Calculated properties

3R-Se<sub>2</sub>Ta (space group #160), at 4 GPa
functional: r²SCAN+D3(BJ)
ΔV/V: -7.154 %

Be<sub>2</sub>SSe<sub>4</sub>Zn<sub>3</sub> (space group #160), at 4 GPa
functional: DFT (r2SCAN)
ΔV/V: -4.850 %

BeO<sub>4</sub>Zn<sub>3</sub> (space group #121), at 7.5 GPa
functional: hybrid DFT (HSE06)
ΔV/V: -4.154 %

AlInN<sub>2</sub> (space group #115), at 3 GPa
functional: DFT-PBEsol
ΔV/V: -1.718 %

O<sub>4</sub>SiZn<sub>2</sub> (space group #122), at 6 GPa
functional: DFT (r2SCAN)
ΔV/V: -3.752 %

N<sub>9</sub>Sb (space group #148), at 8 GPa
functional: r²SCAN+D3(BJ)
ΔV/V: -18.53 %

β-N<sub>4</sub>Si<sub>3</sub> (space group #176), at 6 GPa
functional: DFT (r2SCAN)
ΔV/V: -2.236 %

Pd3Au (space group I4/mmm), at 4 GPa
functional: DFT (r2SCAN)
ΔV/V: -2.120 %